DFT results

## Pd2CuSn (P4/mmm)
HSEsol results
bulk modulus K: 167 GPa

## Ni$_{2}$Cu$_{2}$Sn$_{3}$ (Amm2)
r2SCAN results
bulk modulus K: 94 GPa